First-principles data

Within rev-vdW-DF2, Hf3ZrS8 (R-3m) is found to have a hole mass (harmonic mean over directions) of 0.728 m_e. Within MACE-MPA-0 (machine-learned potential), Pt2TiTeSe5 (Cm) (remark: doubtful: it relaxed to a cell whose proportions differ from the given one's by over 8%) is found to have a formation energy of -0.6 eV/atom. Within HSE06+D3(BJ), TiTa2SnS8 (P2/m) (on the lattice of TiTa2VS8) is found to have a density of states within about 0.4 eV of the Fermi level of 0.263 states/eV per atom. Within r²SCAN+D3(BJ), Cs2HfO3 (Cmcm) is found to have a calculated smallest direct gap of 4.574 eV. Within LDA, RuI3 (P63/mcm) is found to have a volume of 30 Å³/atom. Within PBEsol+DMFT, NiPd4In (Cmmm) (under 6 GPa) is found to have a calculated band gap of 0.0 eV. Within vdW-DF3-opt1, IrCo3Al4 (P4/mmm) is found to have a volume of 12 Å³/atom. C22H8NiO6S12 (P21/c) (under 1.5 GPa) was studied in rSCAN, where its hole mass (harmonic mean over directions) equals 1.453 m_e.